Crystal  Symmetry  System  Theory  Remark  Result  experiment
LiCu2P2  I4/mmm  neutral P-on-Li antisite, 25-atom cell, from the pure elements  PET-OMAD-S (machine-learned potential)  -  formation energy E_f 3.07 eV  -
B2 RuAl  Pm-3m  neutral Al-on-Ru antisite, 32-atom cell, Ru-rich  DFT-PBE  doubtful: it includes the strain energy of another functional's geometry  formation energy E_f 1.50 eV  -
Co2HfSi2  I4/mmm  -  DFT-PBEsol  -  formation energy -0.82 eV atom⁻¹  -
Ti2TaNbV2N6  C2  -  rSCAN  doubtful: it includes the strain energy of another functional's geometry  formation energy -1.41 eV atom⁻¹  -
LiBi2NbO6  Pm  -  DFT-PBEsol  -  theoretical electronic band gap 2.47 eV  -
Ba3Ac  P63/mmc  Sr substituting for Ba, 1 in 18  DFT (r2SCAN)  -  lattice parameter a 8.731 Å; lattice parameter c 7.010 Å; average distance from the dopant site to its 12 nearest neighbors 4.321 Å; relative change in volume per atom -0.581 %  -
W3AlC2  P63/mmc, No. 194  Cr substituting for W (3-fold site), Cr doping level: 16.7%  DFT-PBEsol  -  density of electronic states g(E) within roughly 0.4 eV on either side of the Fermi level 0.669 states/eV per atom  -
(11-20)-oriented GaAlNAs surface  P3m1, No. 156  9.0 Å thick film  DFT-PBE  -  average nearest-neighbor distance 2.028 Å; vertical distance between the film's topmost and bottommost nuclei 8.406 Å; minimum interatomic distance 1.812 Å  -
TiMoSe2Te2  P3m1, No. 156  neutral Se-on-Mo antisite defect, 24-atom supercell, elemental reference states  rev-vdW-DF2  -  formation energy E_f 3.86 eV  -
LiOH  P4/nmm  -  DFT (LDA)  doubtful: it includes the strain energy of another functional's geometry  formation energy -1.77 eV atom⁻¹  formation enthalpy = -487.5 kJ/mol (298 K, reaction-solution calorimetry)
Ni3SO6  R3  N substituting for O (4-fold site), 1 in 24  PBE+U  not the ground state  net spin magnetic moment per cell 23 Bohr magnetons; maximum local spin moment 1.719 Bohr magnetons  -
Fe2PtPd  Pmmm  -  EAM (force field)  -  B_0 187 GPa  -
(110)-oriented CoNiAl2 surface  P4/mmm, No. 123  6.1 Å thick film  DFT-PBE  -  net spin moment 0.05 Bohr magnetons per atom  -
InBi  F-43m  (110) surface, 19.4 Å film  DFT-PBE  -  surface energy σ 0.26 J m-2  -
yttrium hexaboride (YB6)  Pm-3m, No. 221  Er substituting for Y, Er doping level: 25%  DFT (LDA)  -  net spin magnetic moment per cell 2.115 Bohr magnetons; maximum local spin moment 2.253 Bohr magnetons  -
InAl2GaO6  Cm  -  DFT-PBE  -  hole effective mass (harmonic mean over directions) 3.248 mₑ  -